{"formula": "HfZrO4 (HZO)", "sg": "Pc", "case": "substitutional Si impurity at the Hf site (Si_Hf), polar orthorhombic phase, Hf and Zr in alternate (001) planes, charge -1, C1 symmetry", "xc": "RPBE at r²SCAN's lattice", "mean Si–O distance (defect Si to 3 O neighbours) [Å]": 1.716}
{"formula": "HfO2", "sg": "Pca21", "case": "Sc on Hf's site next to Si on Hf's site, charge -1, C1 symmetry", "xc": "HSE06 at r²SCAN's lattice", "remark": "the structure may be metastable in r2SCAN", "mean Si–O distance (defect Si to 3 O neighbours) [Å]": 1.678}